Simulation summary

crystal; symmetry; case; functional; remark; result
AsP; -; Ge substituting for As in a sheet, 12.5% Ge; HSE06 hybrid DFT; -; EA 4.6 eV
Au3TaSe3S; R3m; -; DFT (PBEsol); -; conduction-band effective mass 0.18 m_0
Cu2ZnSiS3Se; Cm, no. 8; (0 1 0) slab, thickness t = 7.4 Å; HSE06 hybrid DFT; -; computed Eg^dir 2.849 eV
YPd2Au8; -; film, in (100) orientation,, approximately 7 Å thick, indexed in the ordered unit cell, with Li on the outermost Au sites; DFT (PBEsol); doubtful; electronic density of states near the Fermi level (within about 0.2 eV) 0.414 states/eV per atom
SrAuAs; P6_3/mmc, no. 194; (11-20) slab, thickness t = 6.7 Å; DFT-LDA; doubtful: it includes the strain energy of another functional's geometry; surface formation energy 1.1 J m⁻²
Sr2Pd4CuSi3; P-4m2, no. 115; gallium substituting for silicon (4-fold site), site fraction 1/12; HSE06 hybrid DFT; doubtful: it includes the strain energy of another functional's geometry; substitution energy E_sub -0.2 eV
BaSr2Zn; P4mm; (110) surface, 11.4 Å film; DFT (PBEsol); -; surface formation energy 0.5 J m⁻²
monteponite (CdO); -; copper substituting for cadmium, site fraction 1/16; HISS; -; "electronic density of states near the Fermi level (within about 0.4 eV) 0.000 states/eV per atom; net spin magnetic moment per cell 1 Bohr magnetons; maximum local spin moment 0.780 Bohr magnetons"